Simulation summary

Crystal & Symmetry & Case & Method & Result \\
\hline
ordered Mg$_{0.5}$Cd$_{0.5}$SnAs$_2$ & I$\bar{4}$ & - & SevenNet-l3i5 (machine-learned potential) & lowest zone-centre optic mode frequency (negative when imaginary) 49.40 cm⁻¹ \\
MgZrRh & P4/nmm & - & DFT (PBEsol) & lowest zone-centre optic mode frequency (negative when imaginary) 91.91 cm⁻¹; ρ$_{ab}$ (phonon-limited, 300 K) 19.13 uOhm cm; phonon-limited electrical resistivity ρ$_c$ at 300 K 43.43 uOhm cm; total EPC strength λ 0.290; electron mean free path λ (300 K) 8.199 nm \\
IrSb & P63/mmc & +3.6% uniaxial strain along [1-100] & vdW-DF3-opt2 & lowest zone-centre optic mode frequency (negative when imaginary) 15.19 cm⁻¹ \\
TiIrCu & Cmcm & - & DFT (r2SCAN) & lowest zone-centre optic mode frequency (negative when imaginary) 18.73 cm⁻¹ \\
RuRhZnSn & F$\bar{4}$3m & - & hybrid DFT (HSE06) & lowest zone-centre optic mode frequency (negative when imaginary) 187.2 cm⁻¹ \\
Cu$_2$Ga$_3$ & P$\bar{3}$m1 & uniaxial strain ε = +2.25% along [0001] & DFT (PBEsol) & lowest zone-centre optic mode frequency (negative when imaginary) 89.47 cm⁻¹ \\
zinc metagermanate & C2/m & - & DFT (r2SCAN) & lowest zone-centre optic mode frequency (negative when imaginary) 98.79 cm⁻¹; Tr(κ$_L$)/3 at 300 K 7.819 W/m·K; directionally averaged lattice thermal conductivity at 300 K without isotope scattering 7.921 W/m·K \\
Ti2NSb & R3m & - & DFT (PBEsol) & lowest zone-centre optic mode frequency (negative when imaginary) 131.5 cm⁻¹; ρ$_{ab}$ (phonon-limited, 300 K) 16.65 uOhm cm; phonon-limited electrical resistivity ρ$_c$ at 300 K 24.67 uOhm cm; total EPC strength λ 0.423; electron mean free path λ (300 K) 6.233 nm \\
MnPd$_2$In & Fm$\bar{3}$m & under biaxial strain of +0.75% in the (001) plane & hybrid DFT (HSE06) & lowest zone-centre optic mode frequency (negative when imaginary) 104.2 cm⁻¹ \\
PbSiC$_3$ & R$\bar{3}$m & - & r2SCAN+rVV10 & lowest zone-centre optic mode frequency (negative when imaginary) -489.5 cm⁻¹ \\
Y2AgSn & Amm2 & - & HSE03 & lowest zone-centre optic mode frequency (negative when imaginary) 76.27 cm⁻¹ \\
CuGa$_2$S$_4$ & I$\bar{4}$ & - & DFT (r2SCAN) & lowest zone-centre optic mode frequency (negative when imaginary) 107.2 cm⁻¹ \\
Ga3Al2N5 & I-4m2 & - & hybrid DFT (HSE06) & lowest zone-centre optic mode frequency (negative when imaginary) 142.3 cm⁻¹ \\
ordered GaSe$_{0.5}$S$_{0.5}$ & R3m & uniaxial strain ε = -0.5% along [1$\bar{1}$00] & r2SCAN+D3(BJ) & lowest zone-centre optic mode frequency (negative when imaginary) 20.08 cm⁻¹ \\
MgSiPAs & I2$_1$2$_1$2$_1$ & - & BEEF-vdW & lowest zone-centre optic mode frequency (negative when imaginary) 98.37 cm⁻¹ \\
FrRbK$_2$OBr$_2$ & I4mm & - & r2SCAN+D3(BJ)-ATM & lowest zone-centre optic mode frequency (negative when imaginary) 32.74 cm⁻¹; average high-frequency dielectric constant 2.750; direction-averaged n(0) 1.658 \\